Q: What does WC give for a SnZr2(101) slab (space group No. 139) (film thickness 13.8 Å) (remark: doubtful: it includes the strain energy of another functional's geometry)?
A: The γ_surf is 1.9 J m⁻².

Q: What does TM give for Cd4S3Se (space group No. 8)?
A: The calculated band gap is 0.9 eV.